We ran WC on the Pt-Ni compound PtNi$_4$ in I4/m, #87 and found that its magnetic moment per atom is 0.57 Bohr magnetons per atom.
When CrZn$_3$Se$_4$ (chromium zinc selenide) in P$\bar{4}$3m, #215 (ferromagnetic) is calculated with DFT (PBEsol), the magnetic moment per atom is 0.50 Bohr magnetons per atom.
When MnNi2In3 in P4/mmm (at 6 GPa) is calculated with DFT (r2SCAN), the magnetic moment per atom is 0.00 Bohr magnetons per atom.
When Mg3CoO4 in Cmmm is calculated with DFT (r2SCAN), the magnetic moment per atom is 0.38 Bohr magnetons per atom.
When NbMn$_2$Te$_6$ (niobium manganese telluride) in C2/m, #12 ((010) biaxial strain, ε = +0.8%) is calculated with HSEsol, the magnetic moment per atom is 0.69 Bohr magnetons per atom.
When Cs2NaVI6 in P-3m1 is calculated with MS0, the magnetic moment per atom is 0.20 Bohr magnetons per atom.
We ran DFT-LDA on the Sr-Mn-Al compound SrMn$_2$Al$_9$ in P6/mmm, #191 and found that its magnetic moment per atom is 0.20 Bohr magnetons per atom.
We ran HLE17 on the Sn-Ni compound SnNi$_5$ in P$\bar{6}$2m, #189 and found that its magnetic moment per atom is 0.07 Bohr magnetons per atom.
We ran DFT (r2SCAN) on the Ti-Nb-Co-Al compound TiNbCo$_3$Al$_3$ in Pmm2, #25 (fixed TiNbRu$_3$Al$_3$ cell) and found that its magnetic moment per atom is 0.62 Bohr magnetons per atom.
We ran DFT (r2SCAN) on Fe2Pt2Pd5 in C2/m (spins ferromagnetic) and found that its magnetic moment per atom is 0.99 Bohr magnetons per atom.
We ran mBEEF on the Pd-Co compound Pd$_3$Co in P6$_3$/mmc, #194 and found that its magnetic moment per atom is 0.79 Bohr magnetons per atom. As measured, Pd3Co (phase not stated) has a saturation moment per atom of 0.85 μB (extrapolated to 0 K and infinite field, magnetic induction).
When Rb$_3$NiO$_2$ (rubidium nickel oxide) in P4$_2$/mnm, #136 ([110] axis strained uniaxially by +2.25%) is calculated with r²SCAN-L, the magnetic moment per atom is 0.17 Bohr magnetons per atom.
We ran AM05 on the Ti-Mn-Fe compound TiMnFe$_4$ in F$\bar{4}$3m, #216 (shear strain of +1.12% between the [001] and [110] directions) and found that its magnetic moment per atom is 1.60 Bohr magnetons per atom.
We ran DFT (r2SCAN) on K2Pd2CoS4 in Fmmm (spins alternating (100) planes) and found that its magnetic moment per atom is 0.00 Bohr magnetons per atom.
We ran DFT (PBEsol) on the Mn-Pt-Ni compound Mn$_2$Pt$_2$Ni$_7$ in C2/m, #12 and found that its magnetic moment per atom is 1.00 Bohr magnetons per atom.
We ran TM on the U-Ru-Ga compound URuGa$_5$ in P4/mmm, #123 and found that its magnetic moment per atom is 0.00 Bohr magnetons per atom.
When KMnBiCl$_6$ (potassium manganese bismuth chloride) in P312, #149 (ferromagnetic) is calculated with BEEF-vdW, the magnetic moment per atom is 0.56 Bohr magnetons per atom.
When H$_8$Mn$_3$P$_2$O$_{12}$ in P2$_1$/c, #14 is calculated with PBEsol+U (remark: not the ground state), the magnetic moment per atom is 0.60 Bohr magnetons per atom.
We ran DFT-LDA on the Co-Ni-Au compound CoNi$_4$Au$_3$ in Cmmm, #65 and found that its magnetic moment per atom is 0.47 Bohr magnetons per atom.
When CrMo2C2 in R-3m is calculated with DFT (r2SCAN), the magnetic moment per atom is 0.41 Bohr magnetons per atom.
When the Ti-Cu compound Ti$_2$Cu$_3$ in P4/nmm, #129 (+3.6% biaxial strain parallel to (001), zero out-of-plane strain) is calculated with HLE17, the magnetic moment per atom is 0.19 Bohr magnetons per atom.
We ran DFT-LDA on Co$_3$Al$_2$Si (cobalt aluminum silicide) in P4/mmm, #123 (ferromagnetic) and found that its magnetic moment per atom is 0.13 Bohr magnetons per atom.
When the Ir-Co-Ag compound IrCo$_5$Ag$_2$ in Amm2, #38 is calculated with DFT-LDA, the magnetic moment per atom is 1.15 Bohr magnetons per atom.
We ran hybrid DFT (HSE06) on the Co-Pt-Au-Cu compound Co$_2$Pt$_4$AuCu in P4mm, #99 (+3% biaxial strain parallel to (110), zero out-of-plane strain) and found that its magnetic moment per atom is 0.70 Bohr magnetons per atom.
When Co$_2$BO$_3$F in R$\bar{3}$c, #167 is calculated with DFT (PBEsol) (remark: not the ground state), the magnetic moment per atom is 0.86 Bohr magnetons per atom.
We ran TASK on CuV$_3$O$_8$ (copper vanadium oxide) in C2/m, #12 (remark: doubtful: the result may have an error that comes from the set-up or the analysis) and found that its magnetic moment per atom is 0.13 Bohr magnetons per atom.
We ran hybrid DFT (HSE06) on Mn3S2Te in P63mc (on the lattice of Mg3S2Te) and found that its magnetic moment per atom is 2.50 Bohr magnetons per atom.
When LaNiNb$_2$O$_7$Cl in P4/mmm, #123 is calculated with DFT (r2SCAN), the magnetic moment per atom is 0.17 Bohr magnetons per atom.
When the Nb-Co-Al compound NbCo$_4$Al$_3$ in I4/mmm, #139 ((001) biaxial strain, ε = +2%) is calculated with SCAN+rVV10, the magnetic moment per atom is 0.30 Bohr magnetons per atom.
We ran PBEsol+SOC on the Co-Ni compound Co$_3$Ni in P$\bar{6}$m2, #187 ((0001) biaxial strain, ε = +1%) and found that its magnetic moment per atom is 1.38 Bohr magnetons per atom.
When CaSmPd2As2 in P-3m1 is calculated with PBEsol+SOC, the magnetic moment per atom is 0.85 Bohr magnetons per atom.
We ran DFT (r2SCAN) on Fe5Ni3 in I4/mmm and found that its magnetic moment per atom is 2.11 Bohr magnetons per atom. Measurements on Fe0.625Ni0.375 (alloy) find a saturation moment per atom of 1.914 μB (2 K, mean moment, mainly fcc).